DFT results

Task: estimate the DD-PBE0 on HSE06 geometries result for Si on Al's site next to Zr on Al's site in α-Al2O3 (R-3c) (charge +1, spin 1/2, about C1 symmetry, nucleus: Al with 6 O at 1.84 to 1.98 Å, 3.66 Å from the atom with the most spin) (remark: this charge is never the stable one; the sign means little, as η is near 1).
Answer: ²⁷Al quadrupolar coupling constant -2.63 MHz

Task: estimate the hybrid DFT (HSE06) result for Ni replacing Al in wurtzite AlN (charge -1, spin 1, about Cs symmetry, nucleus: Al with 4 N at 1.89 to 1.90 Å, 4.95 Å from the atom with the most spin).
Answer: ²⁷Al quadrupolar coupling constant 0.75 MHz, EFG asymmetry parameter η 0.08, Voronoi atomic spin population ρ 0.002 electrons and Np↑ − Np↓ in the atom's PAW sphere 0.001 electrons